{"compound": "Al₃Cu₅", "space_group": "P2/m", "method": "PBE", "N(E) within ~0.2 eV of EF [states/eV per atom]": 0.236}
{"compound": "ordered Hf₀.₇₅Ti₀.₂₅Se₂", "system": "two-dimensional (2D) nanosheet, +1% uniaxial strain in its plane, at right angles to a shortest lattice vector, other dimensions held", "method": "rev-vdW-DF2", "ionization potential (IP) [eV]": 5.59}
{"compound": "Al₄As₃PO₁₆", "space_group": "I4̄", "system": "-3% uniaxial strain along [001]", "method": "PBE", "calculated smallest direct gap [eV]": 4.388}
{"compound": "In₃Ga₂AlN₆", "space_group": "Cm", "method": "PBE", "lattice parameter a [Å]": 12.43, "lattice parameter b [Å]": 3.370, "lattice constant c [Å]": 8.067, "ρ [g/cm^3]": 6.049, "⟨dNN⟩ [Å]": 2.012, "interaxial angle β in the conventional cell [degrees]": 104.9}
{"compound": "Li₅PS₄Cl₂", "space_group": "Amm2", "system": "+1.5% uniaxial strain along [010], other dimensions held", "method": "PBE", "total energy per atom referenced to zero strain [meV/atom]": 0.656, "longitudinal stress in uniaxial tension (+) or compression (−) [GPa]": 0.746}
{"compound": "SnAs₂S₂Te₂", "space_group": "I4̄m2", "method": "MACE-MPA-0 (machine-learned potential)", "minimum optical phonon frequency ω_min at the Γ point (imaginary modes negative) [cm^-1]": -252.1}
{"compound": "WMn", "space_group": "Pm-3m", "method": "PBE", "remark": "doubtful", "ΔEf [eV/atom]": 0.12}
{"compound": "zinc tin nitride", "space_group": "Pca2₁", "method": "r²SCAN", "ΔEf [eV/atom]": -0.01}